The etch step F2(g) → F (on a further Si) + F (on the site's neighbour Si), with the surface's Si-Si parted (the first reaction of F2 near the Si-Si chain bond of (*Si)(*SiF)2SiF) on Si(110):F (1 F per top Si) (1.25 nm² cell) was studied in r2SCAN+rVV10, where its TS bond distance of the F–F bond cleaved in the reaction equals 1.45 Å.